Calculated properties

Compound & Symmetry & Theory & Modulus of elasticity in shear [GPa] & Young's modulus [GPa] & measured \\
\hline
tetragonal NbO$_2$ & I4$_1$/a, #88 & r2SCAN meta-GGA & 89 & 236 & NbO2 (tetragonal, I41/a): shear modulus = 97.19 GPa (296 K, Hill average from single-crystal constants, ultrasonic pulse) \\